First-principles data

Task: estimate the DFT (r2SCAN) result for tetragonal Nb4Co4Si7 (space group No. 139) (remark: without LO-TO splitting).
Answer: highest-frequency Γ mode without LO–TO splitting 470 1/cm

Task: estimate the r2SCAN+U result for rhombohedral NiPdO3 (space group No. 148) (remark: without LO-TO splitting).
Answer: highest-frequency Γ mode without LO–TO splitting 616 1/cm

Task: estimate the DFT (r2SCAN) result for monoclinic RuPS (space group No. 14) (remark: without LO-TO splitting).
Answer: highest-frequency Γ mode without LO–TO splitting 481 1/cm

Q: What does r2SCAN+U give for double perovskite Sr2FeIrO6 (space group No. 12) (remark: has imaginary modes; without LO-TO splitting)?
A: The highest-frequency Γ mode without LO–TO splitting is 765 1/cm.